Crystal; Symmetry; Case; Theory; Remark; Isotropic ⁶⁹Ga hyperfine coupling a [MHz]; Axial ⁶⁹Ga hyperfine coupling b (A∥ = a + 2b) [MHz]
gallium nitride; -; S on the N site neighboring Li on the Ga site, charge +1, spin 1, about Cs symmetry, nucleus: Ga with 4 N at 1.94 to 1.95 Å, 3.53 Å from the atom with the most spin, mean of 2 alike; PBEsol on HSE06 geometries; the isotropic part lacks core polarization; -8.18; 0.29
β-Ga2O3; C2/m; S on O's site next to S on O's site, charge +1, spin 1/2, on the O site with 3 Ga at a mean 1.91 Å and the O site with 3 Ga at a mean 1.91 Å, about Ci symmetry, nucleus: Ga with 4 O at 1.83 to 1.86 Å, 4.77 Å from the atom with the most spin, mean of 2 alike; DD-PBE0 on HSE06 geometries; "this charge is never the stable one; the isotropic part lacks core polarization"; 12.5; 1.21
gallium phosphide; -; Zr on the Ga site, charge -1, spin 1, about Td symmetry, nucleus: Ga with 4 P at 2.35 to 2.36 Å, 7.72 Å from the atom with the most spin, mean of 12 alike; DD-PBE0 on HSE06 geometries; "a mean over unlike nuclei or directions; the isotropic part lacks core polarization"; 5.40; 0.18
gallium arsenide; -; Au on the Ga site, charge 0, spin 1, about C3v symmetry, nucleus: Ga with 4 As at 2.43 to 2.46 Å, 3.97 Å from the atom with the most spin, mean of 3 alike; HSE06; "the ground state is unsure; sensitive to the k-mesh; rough, as it's sensitive to the k-mesh; the isotropic part lacks core polarization"; 11.2; 2.38